According to rev-vdW-DF2, an antimony-for-lead substitution (Sb_Pb) (site 2 of 7) in Pb7SnSe3Te5 in P1, #1 (1 in every 14 substituted) (remark: doubtful: it includes the strain energy of another functional's geometry) has a substitution energy of 1.39 eV.